First-principles data

r2SCAN run on La₁₀Ge₄N₃ in I4/mmm finished: volume = 26.3 Å³/atom
r2SCAN run on Ca₃PdAu in P2₁/c finished: volume = 27.3 Å³/atom
r2SCAN run on Ca₃Rh₂Ga₃ in Pnma finished: volume = 21.7 Å³/atom
r2SCAN run on Rh₄SnSi₃ in Pm finished: volume = 15.0 Å³/atom